First-principles data

| Formula | Symmetry | System | Method | Result |
|---|---|---|---|---|
| TaW5CN5 | #156 | - | PBEsol | volume 10.5 Å3/atom |
| LiZrTa | #194 | - | r2SCAN | E_form 0.40 eV per atom |
| HfSn2S3Se3 | #8 | - | GLLB-SC | electron effective mass 0.75 m_0 |
| InI | - | nanosheet | PBE | EA 2.75 eV |
| ZrGeSb | #129 | under +1.5% shear between [100] and [001] | PBE | density of electronic states g(E) within roughly 0.2 eV on either side of the Fermi level 0.365 states/eV per atom; energy difference ΔE with respect to the unstrained lattice 1.065 meV per atom; stress in shear 1.069 GPa |
| KNaNiF4 | #107 | - | PBEsol | volume 13.8 Å3/atom |
| InAl2P2As | #44 | - | GFN1-xTB (tight binding) | volume 23.1 Å3/atom |
| InScN2 | #160 | - | PET-OMat-S (machine-learned potential) | shear modulus (VRH average) 47.63 GPa; VRH-averaged elastic modulus E 127.0 GPa; elastic stiffness c11 212.6 GPa; elastic stiffness c12 97.25 GPa; elastic stiffness c13 77.92 GPa; elastic stiffness c33 213.3 GPa |